DFT results

* Zn3HgCd2S6 (P3m1), Sb_{S} center (next to 1 Hg and 3 Zn), sublattice concentration 1/18: HSE06 (remark: doubtful: the k-mesh, or the interpolation on it, may be too coarse) calculated maximum bandgap in the neighbourhood of the Fermi energy 1.490 eV
* (100)-oriented CuLa3 surface (Pnma), 10.5 Å thick layer: HISS calculated band gap E_g 0.00 eV
* TaTi3C2As2 (P3m1), B_{C} center (next to 6 Ti), sublattice concentration 1/8: r2SCAN DOS within ~0.4 eV of E_F 0.442 states/eV per atom
* NiPd2Pt2Fe5 (P4mm): r2SCAN atomic volume 13.3 Å3/atom